DFT-r2SCAN run on Sn4Pd3MgSr2 (P-4m2, No. 115) finished: minimum palladium–tin bond distance d_min = 2.67 Å, minimum magnesium–tin bond distance d_min = 2.80 Å, minimum strontium–tin bond distance d_min = 3.49 Å
DFT-r2SCAN run on PtAgBa2O6 (I4/m, No. 87) finished: minimum platinum–oxygen bond distance d_min = 1.95 Å, minimum silver–oxygen bond distance d_min = 2.17 Å, minimum barium–oxygen bond distance d_min = 2.73 Å
DFT-r2SCAN run on YScSe3 (Cmcm) finished: minimum scandium–selenium bond distance d_min = 2.65 Å, minimum yttrium–selenium bond distance d_min = 2.83 Å
r2SCAN+rVV10 run on Ba2AgPuS5 (Cmc21) finished: minimum silver–sulfur bond distance d_min = 2.42 Å, minimum plutonium–sulfur bond distance d_min = 2.62 Å, minimum barium–sulfur bond distance d_min = 3.08 Å
DFT-r2SCAN run on Sc4MgIr2Ga (R-3m) finished: minimum scandium–gallium bond distance d_min = 2.82 Å, minimum scandium–iridium bond distance d_min = 2.82 Å, minimum scandium–magnesium bond distance d_min = 2.87 Å
r2SCAN+rVV10 run on AlCsP2S7 (C2, No. 5) finished: minimum phosphorus–sulfur bond distance d_min = 2.02 Å, minimum aluminum–sulfur bond distance d_min = 2.41 Å, minimum cesium–sulfur bond distance d_min = 3.51 Å
DFT-r2SCAN run on Zn6CuNi2 (P-3m1, No. 164) finished: minimum copper–zinc bond distance d_min = 2.43 Å, minimum nickel–zinc bond distance d_min = 2.46 Å
r2SCAN+rVV10 run on Tl2Te2Se3 (C2/m, No. 12) finished: minimum tellurium–selenium bond distance d_min = 2.67 Å, minimum thallium–selenium bond distance d_min = 3.18 Å
DFT-r2SCAN run on La2YMgFe (P4/mmm) finished: minimum lanthanum–iron bond distance d_min = 2.59 Å, minimum yttrium–iron bond distance d_min = 2.77 Å, minimum yttrium–magnesium bond distance d_min = 3.66 Å
DFT-r2SCAN run on AuPd5 (Cmmm, No. 65) finished: Pd–Pd nearest-neighbor distance = 2.76 Å, minimum palladium–gold bond distance d_min = 2.79 Å
DFT-r2SCAN run on Ba3Zn3In2 (Cmcm) finished: minimum zinc–indium bond distance d_min = 2.72 Å, Zn–Zn nearest-neighbor distance = 2.86 Å, minimum barium–zinc bond distance d_min = 3.40 Å
DFT-r2SCAN run on Au2Y6S (P21/c, No. 14) finished: minimum yttrium–sulfur bond distance d_min = 2.71 Å, minimum yttrium–gold bond distance d_min = 2.93 Å
DFT-r2SCAN run on Zr3Fe4Ge2 (P-62m) finished: Fe–Fe nearest-neighbor distance = 2.45 Å, minimum iron–germanium bond distance d_min = 2.62 Å, minimum zirconium–germanium bond distance d_min = 2.75 Å
r2SCAN+U run on NaNiS2O8 (C2/m, No. 12) finished: minimum sulfur–oxygen bond distance d_min = 1.45 Å, minimum nickel–oxygen bond distance d_min = 1.97 Å, minimum sodium–oxygen bond distance d_min = 2.38 Å
DFT-r2SCAN run on Hg9As4O16 (R3c, No. 161) finished: minimum arsenic–oxygen bond distance d_min = 1.66 Å, minimum mercury–oxygen bond distance d_min = 2.17 Å
DFT-r2SCAN run on GaMnCoSe4 (P4122, No. 91) finished: minimum cobalt–selenium bond distance d_min = 2.41 Å, minimum gallium–selenium bond distance d_min = 2.45 Å, minimum manganese–selenium bond distance d_min = 2.60 Å
DFT-r2SCAN run on RhMg2GeSi (C2/m, No. 12) finished: minimum rhodium–silicon bond distance d_min = 2.34 Å, Ge–Ge nearest-neighbor distance = 2.50 Å, minimum magnesium–germanium bond distance d_min = 2.79 Å, minimum magnesium–silicon bond distance d_min = 2.81 Å
DFT-r2SCAN run on Sn2Sc2Ba2O (I4/mmm, No. 139) finished: minimum scandium–oxygen bond distance d_min = 2.31 Å, minimum barium–oxygen bond distance d_min = 3.05 Å, minimum scandium–tin bond distance d_min = 3.08 Å
DFT-r2SCAN run on RhPtGa4 (P4/mmm) finished: minimum rhodium–gallium bond distance d_min = 2.53 Å, minimum platinum–gallium bond distance d_min = 2.58 Å
DFT-r2SCAN run on W4Zn3MgO16 (P2, No. 3) finished: minimum tungsten–oxygen bond distance d_min = 1.79 Å, minimum zinc–oxygen bond distance d_min = 2.02 Å, minimum magnesium–oxygen bond distance d_min = 2.06 Å
DFT-r2SCAN run on In5TiSc6 (Cmmm, No. 65) finished: minimum scandium–indium bond distance d_min = 2.96 Å, minimum scandium–titanium bond distance d_min = 3.05 Å
DFT-r2SCAN run on Ba2Zn2Ga3 (C2/m) finished: minimum zinc–gallium bond distance d_min = 2.55 Å, Ga–Ga nearest-neighbor distance = 2.58 Å, minimum barium–gallium bond distance d_min = 3.38 Å
DFT-r2SCAN run on Ni5LaP2 (Immm, No. 71) finished: minimum nickel–phosphorus bond distance d_min = 2.15 Å, minimum lanthanum–phosphorus bond distance d_min = 3.02 Å
DFT-r2SCAN run on Ni3ScC (Pm-3m, No. 221) finished: minimum nickel–carbon bond distance d_min = 1.92 Å, minimum scandium–nickel bond distance d_min = 2.72 Å
r2SCAN+rVV10 run on HNO3XeF2 (Pnma, No. 62) finished: minimum hydrogen–oxygen bond distance d_min = 0.99 Å, minimum nitrogen–oxygen bond distance d_min = 1.20 Å, minimum hydrogen–fluorine bond distance d_min = 1.67 Å, minimum xenon–fluorine bond distance d_min = 1.99 Å
r2SCAN+rVV10 run on CdBaOSe (P63mc, No. 186) finished: minimum cadmium–oxygen bond distance d_min = 2.12 Å, minimum barium–oxygen bond distance d_min = 2.57 Å, minimum cadmium–selenium bond distance d_min = 2.67 Å
r2SCAN+rVV10 run on Sr2TeSe (P4/mmm, No. 123) finished: minimum strontium–selenium bond distance d_min = 3.24 Å, minimum strontium–tellurium bond distance d_min = 3.24 Å
r2SCAN+U+rVV10 run on NiN2H6Br2 (C2/m, No. 12) finished: minimum nitrogen–hydrogen bond distance d_min = 1.02 Å, minimum nickel–nitrogen bond distance d_min = 2.03 Å, minimum hydrogen–bromine bond distance d_min = 2.63 Å
DFT-r2SCAN run on Rh3PuC (Pm-3m, No. 221) finished: minimum rhodium–carbon bond distance d_min = 2.09 Å, minimum plutonium–rhodium bond distance d_min = 2.96 Å
DFT-r2SCAN run on Sc3Hf5As8 (R-3m) finished: minimum hafnium–arsenic bond distance d_min = 2.70 Å, minimum scandium–arsenic bond distance d_min = 2.71 Å
DFT-r2SCAN run on Mn5P (Cmmm, No. 65) finished: Mn–Mn nearest-neighbor distance = 2.60 Å, minimum manganese–phosphorus bond distance d_min = 2.60 Å
r2SCAN+rVV10 run on Tl2CuI2F2 (P-1) finished: minimum copper–fluorine bond distance d_min = 1.86 Å, minimum thallium–fluorine bond distance d_min = 2.68 Å, minimum copper–iodine bond distance d_min = 2.71 Å